DFT results

We ran RPBE on rescaled r2SCAN geometries on cleavage through a sheet of Pt on Cu sites in the (111) plane of Cu (Fm-3m) (4.52 Pt per nm² or 1 per 4 primitive cells of the plane, neutral cell, cut between atomic planes 2.06 Å apart) (remark: not checked against measurements) and found that its relaxed cleavage energy (sum over both faces) is 2.20 J/m^2.

When decohesion at a (0001) layer of cadmium atoms substituting for cobalt in hexagonal cobalt metal (P6₃/mmc, no. 194) (4.78 Cd atoms/nm² (1 per 4 primitive surface cells), charge-neutral supercell, cleaved between atomic layers 1.98 Å apart) is calculated with r2SCAN+rVV10 on rescaled PBEsol geometries (remark: not checked against measurements), the relaxed cleavage energy (sum over both faces) is 3.48 J/m^2.

We ran DFT (r2SCAN) on cleavage fracture on (100) planes in cubic iron monoaluminide (Pm3̄m, no. 221) (fracture surfaces ending in Fe and Al layers respectively, originally 1.42 Å apart) (remark: not checked against measurements; a lower, probably false magnetic state was set aside) and found that its work of cleavage into two relaxed (1×1) surfaces is 5.98 J/m^2, its ideal work of separation W_sep to create two unrelaxed surfaces is 6.31 J/m^2, its σ_max of the rigid traction–separation curve is 37.7 GPa, its opening δ at σ_max is 0.7 angstrom and its unrelaxed work of separation per bond broken is 0.53 eV.

When cleavage through a sheet of Y on Al sites in the (111) plane of Al (Fm-3m) (3.63 Y per nm² or 1 per 4 primitive cells of the plane, neutral cell, cut between atomic planes 2.30 Å apart) is calculated with DFT (r2SCAN) (remark: not checked against measurements), the relaxed cleavage energy (sum over both faces) is 1.609 J/m^2.

When cleavage through a sheet of Sb on Fe sites in the (110) plane of Fe (Im-3m) (4.55 Sb per nm² or 1 per 4 primitive cells of the plane, neutral cell, cut between atomic planes 1.97 Å apart) is calculated with RPBE on rescaled PBEsol geometries (remark: not checked against measurements), the relaxed cleavage energy (sum over both faces) is 2.83 J/m^2.

We ran DFT (r2SCAN) on cleavage through a sheet of interstitial H in the (111) plane of Pt (Fm-3m) (3.72 H per nm² or 1 per 4 primitive cells of the plane, neutral cell, cut between atomic planes 2.27 Å apart) (remark: not checked against measurements; a lower, probably false magnetic state was set aside) and found that its relaxed cleavage energy (sum over both faces) is 2.70 J/m^2.

We ran HSE06 on r2SCAN geometries on cleavage on the (100) plane of MgF2 (P42/mnm) (rutile-type structure, cut between atomic planes 0.49 Å apart, with F outermost on both sides) (remark: not checked against measurements) and found that its work of cleavage into two relaxed (1×1) surfaces is 1.466 J/m^2.

We ran r2SCAN+rVV10 on r2SCAN geometries on cleavage fracture on (211) planes in cubic elemental silicon (Fd3̄m, no. 227) (a cut that shares one atomic plane's atoms between the two sides, reconstructed in a cell of 3.85 × 18.84 Å) (remark: not checked against measurements; may depend on the slab's thickness; the slab may have begun to change phase, so it may depend on the thickness) and found that its relaxed W_sep (two-surface total, lowest-energy r2SCAN geometry found) is 3.35 J/m^2.

When cleavage on the (110) plane of MgO (Fm-3m) (cut between atomic planes 1.48 Å apart, with Mg and O outermost on both sides) is calculated with r2SCAN+rVV10 on r2SCAN geometries (remark: not checked against measurements), the work of cleavage into two relaxed (1×1) surfaces is 5.40 J/m^2, the ideal work of separation W_sep to create two unrelaxed surfaces is 5.75 J/m^2 and the maximum traction under rigid separation (estimated at the r2SCAN peak-traction opening) is 37.3 GPa.

We ran r2SCAN+rVV10 on r2SCAN geometries on cleavage on the (111) plane of TiC (Fm-3m) (cut between atomic planes 1.25 Å apart, with C outermost on one side and Ti on the other) (remark: not checked against measurements; r2SCAN probably overstates the clean faces' magnetism) and found that its work of cleavage into two relaxed (1×1) surfaces is 10.84 J/m^2, its ideal work of separation W_sep to create two unrelaxed surfaces is 12.92 J/m^2 and its maximum traction under rigid separation (estimated at the r2SCAN peak-traction opening) is 81.8 GPa.

When cleavage on the (10-11) plane of Ru (P63/mmc) (cut between atomic planes 1.71 Å apart) is calculated with DFT (r2SCAN) (remark: not checked against measurements), the work of cleavage into two relaxed (1×1) surfaces is 6.33 J/m^2, the ideal work of separation W_sep to create two unrelaxed surfaces is 6.58 J/m^2, the σ_max of the rigid traction–separation curve is 45.8 GPa, the opening δ at σ_max is 0.52 angstrom and the unrelaxed work of separation per bond broken is 0.77 eV.

When cleavage fracture on (0001) planes in trigonal silicon dioxide (P3₁21, no. 152) (α-quartz structure, cut between atomic planes 0.54 Å apart, with O outermost on both sides, reconstructed in a cell of 4.91 × 8.51 Å) is calculated with PBEsol on rescaled r2SCAN geometries (remark: not checked against measurements; may depend on the slab's thickness; the slab may have begun to change phase, so it may depend on the thickness), the relaxed W_sep (two-surface total, lowest-energy r2SCAN geometry found) is 0.863 J/m^2.

We ran r2SCAN+rVV10 on r2SCAN geometries on cleavage fracture on (110) planes in cubic niobium(IV) carbide (Fm3̄m, no. 225) (cleavage across an interplanar gap of 1.58 Å, exposing Nb and C atoms on each side) (remark: not checked against measurements; may depend on the slab's thickness; r2SCAN probably overstates the clean faces' magnetism) and found that its work of cleavage into two relaxed (1×1) surfaces is 7.01 J/m^2.

When cleavage on the (10-10) plane of C (P63/mmc) (graphitic structure, a cut that shares one atomic plane's atoms between the two sides) is calculated with r2SCAN+rVV10 (remark: not checked against measurements; may depend on the slab's thickness; r2SCAN probably overstates the clean faces' magnetism), the work of cleavage into two relaxed (1×1) surfaces is 6.44 J/m^2.